Computed values

ordered Cs$_{0.5}$Rb$_{0.5}$CdSb [P-3m1, no. 164], germanium substituting for antimony (Ge$_\text{Sb}$), 1 in 8 / DFT-r2SCAN (remark: doubtful: the moment doesn't fit the electron count, so bands are partly filled on this k-mesh) / net spin moment of the cell 0.556 μB / largest spin moment on one atom 0.186 μB